DFT results

PET-MAD-S 1.6 (machine-learned potential) predicts that YSeO₃F [P2₁/m] (-1.5% strain applied along the [100] axis) has an energy relative to the unstrained cell of 1.900 meV/atom and a uniaxial stress, positive in tension of -2.417 GPa.
MACE-MPA-0 (machine-learned potential) predicts that SnSiO4 [I-4] (+4.5% biaxial strain in the (001) plane) has an energy relative to the unstrained cell of 7.803 meV/atom and a mean in-plane stress, positive in tension of 1.591 GPa.
optB88-vdW predicts that 3R-WSe2 [R3m] (+1% biaxial strain in the (0001) plane) has an energy relative to the unstrained cell of 2.632 meV/atom and a mean in-plane stress, positive in tension of 1.936 GPa.
LDA predicts that Ag₂GeS₂Te [Cmc2₁] (applied [010]–[001] shear of +4.5%) has an energy relative to the unstrained cell of 2.342 meV/atom and a shear stress of 0.695 GPa.
PBEsol predicts that Cs₂TlVSe₄ [I-42m] (-0.75% strain applied along the [110] axis) has an energy relative to the unstrained cell of 0.007 meV/atom and a uniaxial stress, positive in tension of -0.009 GPa.
PET-OMAD-S (machine-learned potential) predicts that In₆NP₂As₃ [P3m1] (-1% (0001) biaxial strain) has an energy relative to the unstrained cell of 1.921 meV/atom and a mean in-plane stress, positive in tension of -1.256 GPa.
r²SCAN+rVV10 gives B₂NAs [P-4m2] (-1.6% strain applied along the [001] axis) an energy relative to the unstrained cell of 3.294 meV/atom and a uniaxial stress, positive in tension of -6.694 GPa.
PET-OMat-S (machine-learned potential) predicts that rock-salt zirconium mononitride (-3% (111) biaxial strain) has an energy relative to the unstrained cell of 28.15 meV/atom and a mean in-plane stress, positive in tension of -13.01 GPa.
SevenNet-0 (machine-learned potential) gives PtPd2 [P-3m1] (+1% biaxial strain in the (0001) plane) an energy relative to the unstrained cell of 3.087 meV/atom and a mean in-plane stress, positive in tension of 3.070 GPa.
r2SCAN predicts that caesium hexafluorobromate (CsBrF₆) [R-3m] (+2.25% (11-20) biaxial strain) has an energy relative to the unstrained cell of 1.244 meV/atom and a mean in-plane stress, positive in tension of 0.440 GPa.
MACE-MPA-0+D3(BJ) (machine-learned potential) gives PtS2 [R-3m] (-1.2% biaxial strain in the (0001) plane) an energy relative to the unstrained cell of 3.511 meV/atom and a mean in-plane stress, positive in tension of -2.528 GPa.
r2SCAN gives ScTlSnBr₆ [P312] (-0.75% strain applied along the [1-100] axis) an energy relative to the unstrained cell of 0.059 meV/atom and a uniaxial stress, positive in tension of -0.068 GPa.